a-InGaZnO4 (cooling rate 270 K/ps), O atom (bonded to 2 In and 1 Ga; 3.12 Å from the defect) at an O vacancy (charge 0; the missing O was bonded to 2 In, 1 Ga and 1 Zn; nearest metals Zn at 1.8 Å, In at 1.9 Å, In at 2.7 Å, Ga at 3.3 Å and Ga at 3.5 Å) | LAK on r²SCAN geometries (remark: such values missed their lab check; a learned potential made the glass; includes a lasting rearrangement of the glass) | quadrupole coupling C_Q of ¹⁷O: 5.67 MHz